Simulation summary

Crystal & Case & Method & Remark & Initial-state O 1s binding-energy shift (relative to its element's mean in the defect-free film) [eV] & Initial-state O 1s binding-energy shift (relative to the same atom without the defect) [eV] \\
\hline
amorphous InGaZnO4 & O atom (bonded to 2 Ga and 3 Zn; to 2 Ga and 2 Zn without the defect; 3.16 Å from the defect) at an O vacancy holding one H (charge -1; as H on metal; the missing O was bonded to 1 In and 3 Zn; nearest metals In at 1.4 Å, Zn at 2.2 Å, Zn at 2.4 Å, Zn at 3.0 Å and In at 3.2 Å) & r2SCAN & not checked against measurements; a learned potential made the glass; metals trap two of the electrons, and in HSE06 such forms are almost never as stable as charge +1; includes a lasting rearrangement of the glass; without the cell's charged background, about 0.2 eV higher per unit of positive charge; with the core hole its sign may differ & 0.11 & 0.40 \\